- cubic Cu$_3$AsS$_4$ in P$\bar{4}$3m, no. 215, neutral interstitial Zn atom, 32 atoms per supercell: PBEsol (remark: doubtful: a label or description may not fit the structure that was computed) density of electronic states g(E) within roughly 0.4 eV on either side of the Fermi level 0.322 states/eV per atom
- cubic Pu$_4$Bi$_3$Sb in Pm$\bar{3}$m, no. 221: BEEF-vdW magnetic moment per atom 2.5 μB/atom
- Zn2GeSiN4 in I-4, Bi substituting for Ge, 1 in 4: PBEsol substitution energy 4.4 eV
- orthorhombic Ti$_3$Cr$_2$N$_5$ (001) surface in Immm, no. 71, 7.3 Å thick: PBEsol surface energy 2.8 J/m^2
- tetragonal TiGaAl (001) surface in I4$_1$/amd, no. 141, 12.0 Å thick: PBEsol work function 4.2 eV
- Pt$_3$TeS$_5$, neutral S monovacancy (site 5 of 5) in a sheet, 27 atoms per supercell, pure elements as reference: r2SCAN energy of formation 2.3 eV
- trigonal InGa$_2$Al$_3$N$_6$ in P31m, no. 157, Ga-site Sn, on 1 of 6 sublattice sites: r2SCAN lattice parameter a 5.583 angstrom, cell parameter along the c axis 5.254 angstrom, doped-site bond distance d$_{avg}$, averaged over the 4 nearest neighbours 2.063 angstrom, volumetric strain based on volume per atom 2.659 %
- tetragonal ordered Cd$_{0.5}$Hg$_{0.5}$S in I$\bar{4}$2d, no. 122, neutral interstitial Cu atom, 32 atoms per supercell, pure elements as reference: PBEsol energy of formation 1.3 eV
- cubic MgNi$_2$Sb (110) surface in Fm$\bar{3}$m, no. 225, 4.3 Å thick: MACE-MPA-0 (machine-learned potential) surface energy 0.7 J/m^2
- orthorhombic VCr (110) surface in Imma, no. 74, 3.5 Å thick: r2SCAN (remark: doubtful) surface energy 3.2 J/m^2
- TiNb$_3$Ga$_2$, thin film exposing the (010) face, about 13 Å thick, orientation given in the ordered crystal's axes, with zinc in place of the outermost gallium: BEEF-vdW work function 4.0 eV
- Hf$_2$In$_5$, thin film exposing the (100) face, around 10 angstroms thick, outermost indium swapped out for thallium: rev-vdW-DF2 density of electronic states g(E) within roughly 0.2 eV on either side of the Fermi level 0.759 states/eV per atom
- rhombohedral Sn$_2$Se$_3$ (tin sesquiselenide) in R$\bar{3}$m, no. 166, 2D sheet, 3 layers thick: r2SCAN+D3(BJ) (remark: doubtful) cleaving energy 0.3 J/m^2
- cubic Sr$_2$Ir$_2$O$_7$ in Fd$\bar{3}$m, no. 227, neutral Sr monovacancy, 44 atoms per supercell, pure elements as reference: r2SCAN energy of formation 8.4 eV
- monoclinic Ba$_2$SbSnP (010) surface in P2$_1$/m, no. 11, 9.2 Å thick: LDA (remark: doubtful: it includes the strain energy of another functional's geometry) surface energy 0.6 J/m^2
- anti-CdI2-type tantalum hemicarbide, Ta-site Re, on 1 of 18 sublattice sites: r2SCAN substitution energy 1.4 eV